DFT results

| compound | symmetry | case | theory | remark | result |
|---|---|---|---|---|---|
| Pd6CoAl2 | No. 69 | - | PBEsol | not the ground state | net magnetization 0.2 Bohr magnetons per atom |
| Nb6V5Ni | No. 71 | - | SevenNet-0 (machine-learned potential) | - | lowest optical-branch frequency at the BZ center (negative for an imaginary mode) 74.57 cm-1 |
| H6InGaN2F6 | Cm | -2% biaxial strain in the (001) plane | r²SCAN | - | strain energy Es 2.330 meV/atom; avg. in-plane stress (+ = tension) -1.433 GPa |
| NiAl7 | No. 139 | - | r²SCAN | - | C44 77.52 GPa; polycrystalline Poisson's ratio ν (Hill average) 0.255; aggregate compressional wave velocity VP 7.447 km s⁻¹; S-wave velocity of the polycrystalline material 4.273 km s⁻¹; θD^el 575.1 K |
| Nb3W2Mo2 | R-3m | - | optB86b-vdW | - | DOS near EF (about ±0.2 eV) 0.525 states/eV per atom |
| C10H12P2O4 | No. 2 | - | r2SCAN+D4 | - | me* 1.57 m₀ |
| NbPdNO | No. 129 | - | LDA | - | DOS near EF (about ±0.2 eV) 0.541 states/eV per atom |
| Sn5S7 | No. 164 | +1.6% biaxial strain in the (0001) plane | LDA | - | atomic volume 22 Å^3/atom |
| Sc3HfCd4 | No. 123 | on the lattice of Sc3HfZn4 | r²SCAN | - | average distance from each atom to its closest neighbor 2.863 Å; mean bond length between the Cd site and its 8 nearest neighbours 2.872 Å |
| InBi4Se7 | No. 164 | - | rVV10 | doubtful: the average over energy may be far from the value at the Fermi level itself, and can even change the other way | DOS near EF (about ±0.4 eV) 0.245 states/eV per atom |
| TaHf2Cr4Mo | No. 47 | - | HSE06 | - | DOS near EF (about ±0.2 eV) 0.769 states/eV per atom |
| RhAlCu2 | No. 25 | - | PBEsol+DMFT | - | long-time d-shell moment in the paramagnet (maximum over sites) 0.079 μB; largest instantaneous d-shell magnetic moment 1.201 μB; ratio of the quasiparticle effective mass to the band mass 1.081 |